Computed values

Task: estimate the r2SCAN result for a Na substitutional on B in cubic BAs (F-43m) (charge state -2, Na relaxed off-center, resembling an interstitial–vacancy pair).
Answer: distance of the sodium atom from its nominal lattice position 1.56 Å

Task: estimate the r2SCAN on r2SCAN+rVV10 geometries result for an N atom (bonded to 2 C and Zr, and to Hf of the surface; N-C 1.46 to 1.48 Å, N-Zr 2.37 Å, N-surface Hf 2.37 Å) of intact adsorbed ZrCp(NMe2)3 on bare monoclinic-phase HfO₂ (-111) substrate (coverage = 0.76/nm2).
Answer: ground-state partial charge on N from Bader analysis -1.28 e, Bader charge on N in the core-hole state, including the charge of the hole -1.21 e and adsorbate Bader electron gain in the core-hole state (overstates charge transfer) 0.21

Task: estimate the HSE06 on r2SCAN geometries result for an O atom (bonded to 2 In and 1 Ga; 3.11 Å from the defect) at interstitial H (charge -1; as a hydroxyl; nearest metals Ga at 2.3 Å, Zn at 2.5 Å, Zn at 2.8 Å, Ga at 2.9 Å and In at 2.9 Å) in amorphous In-Ga-Zn-O (In:Ga:Zn = 2:3:1) (remark: such values missed their lab check; a learned potential made the glass; it may ionize in a larger cell; metals trap two of the electrons, and in HSE06 such forms are almost never as stable as charge +1).
Answer: C_Q(¹⁷O) 5.87 MHz

Q: What does ωB97M-V//ωB97X-D3(BJ) give for the gas-phase dissociation YH(OiPr)2 → YH(OiPr) + OiPr (remark: not checked against measurements)?
A: The 0 K bond dissociation energy is 5.04 eV.

Task: estimate the PBEsol result for the band of the O-H stretch of hydrogen-bonded OH bonded to Hf and Si (one mode per cell) at the reacting site before the step O-H* + O-Hf(OH)3* → (O)2Hf(OH)2* + H2O (earlier: HfCl4 binds at O-H and loses Cl as HCl, then H2O replaces the grafted group's Cl with OH, releasing HCl (three times)) on amorphous SiO₂ slab bearing 4.1 OH per square nanometer of surface (A_cell = 1.5 nm²) (remark: not checked against measurements; one small patch, and a learned potential made the glass; rough, from few k-points).
Answer: in-plane infrared intensity I_x + I_y per cell 1600 km/mol

Task: estimate the r2SCAN ΔSCF on r2SCAN+rVV10 geometries result for a C atom (in C7H9; bonded to H and 2 C, and to Ir of the surface; one of 2 alike) of the adsorbed product of the step Ru(EtCp)2 → Ru(EtCp)* + EtCp* on (2×2)-O_fcc/Ir(111) at θ_O = 0.25 (coverage = 0.98/nm2) (remark: not checked against measurements; the product may have lower forms).
Answer: core-level C 1s binding-energy shift (relative to C bonded to H, 2 C and Ru in gaseous Ru(EtCp)2, the lower in binding energy of 2 such, after adding the adsorbate-free surface's work function) -0.40 eV, initial-state part of the C 1s shift (relative to C bonded to H, 2 C and Ru in gaseous Ru(EtCp)2, the lower in binding energy of 2 such, after adding the adsorbate-free surface's work function) 1.83 eV and final-state (screening) part of the C 1s shift (relative to C bonded to H, 2 C and Ru in gaseous Ru(EtCp)2, the lower in binding energy of 2 such, after adding the adsorbate-free surface's work function) -2.23 eV

Q: What does optB88-vdW//rev-vdW-DF2 give for the elementary step RhF₄* → RhF₃* + F* on RhAl(110) (Al/Rh termination, C precoverage 7.9 nm⁻²) (lateral cell area: 1.01 nm²) (remark: this method puts whole depositions too far uphill; the surface itself rearranges; the layer rearranges into a lower form than its reference; a bond is so stretched that an adsorbate may be little more than its pieces; an adsorbed state may be short-lived; the layer rearranges into a higher form than its reference, and a lower one may exist; the layer has a lower arrangement that the search missed; may include a further rebuilding of the surface; the layer is metastable)?
A: The ΔE of reaction with adsorbates at infinite separation is -2.01 eV.

Q: What does DD-PBE0 on HSE06 geometries give for an Os substitutional on Ti in rutile (TiO₂) (charge 0, spin 1, about D2h symmetry, nucleus: Ti with 6 O at 1.92 to 1.97 Å, 3.59 Å from the atom with the most spin, mean of 4 alike) (remark: not checked against measurements)?
A: The ⁴⁷Ti QCC is -13.4 MHz.

Q: What does r2SCAN give for a Ga atom (bonded to 4 O; 3.61 Å from the defect) at an O vacancy (charge +2; the missing O was bonded to 1 In and 2 Ga; nearest metals Ga at 2.1 Å, In at 2.1 Å, Ga at 2.6 Å, Ga at 3.0 Å and In at 3.5 Å) in amorphous In-Ga-Zn-O (In:Ga:Zn = 1:4:1) (remark: not checked against measurements; a learned potential made the glass; without the cell's charged background, about 0.2 eV higher per unit of positive charge; with the core hole its sign may differ)?
A: The Ga 1s XPS binding energy shift (initial-state approximation) referenced to the mean of all Ga sites in the defect-free film is 0.11 eV and the initial-state contribution to the Ga 1s binding energy shift, referenced to the same atom with no defect present is 0.16 eV.

Q: What does RPBE//rev-vdW-DF2 give for SiBr₃I adsorbed on the (131) surface of C54-phase TiSi₂ with mixed Si/Ti termination (lattice parameters a < b < c) (remark: the same calculation in rev-vdW-DF2 missed its lab check; an adsorbate has partly split; some starts fell apart, so it may be short-lived)?
A: The binding energy to the surface (negative if bound) is -1.03 eV and the formation energy with HBr(g), SiH₄(g), HI(g) and H₂(g) as reference species is -3.58 eV.

Q: What does r2SCAN molecular dynamics give for one impact of a neutral 50 eV Ar atom on reconstructed adsorbate-free β-Si₃N₄(0001) (θ = 75°, impact parameters 1.55 Å to N at 0.5 Å below the top and 1.64 Å to Si at 0.9 Å below the top, T = 0 K) (remark: not checked against measurements; one trajectory, not a mean)?
A: The reflected Ar kinetic energy is 40.59 eV, the Ar energy retention on reflection is 81.2 %, the Ar reflection angle (from the surface normal) is 71 ° and the scattering angle of reflected Ar relative to the incident direction is 34 °.

Q: What does HSE06 give for a Fe substitutional on Ga paired with a Ca substitutional on Ga in GaN (energetically preferred configuration in each charge state) (remark: not checked against measurements)?
A: The relaxation volume for q = -1, E_F at the VBM is 11.9 Å^3, the relaxation volume at charge -1, Fermi level at the bottom of the conduction band is 5.8 Å^3, the change in formation energy per unit tensile biaxial strain in the (001) plane for charge state -1 with the Fermi level at the valence band maximum is -251 meV/%, the strain derivative of the defect formation energy for uniaxial stress along [100] (tensile strain positive), charge state -1, E_F at the VBM, minimum over defect orientations is -87 meV/% and the maximum strain derivative of the defect formation energy over orientations, uniaxial tension along [100], charge state -1, Fermi level at the VBM is -82 meV/%.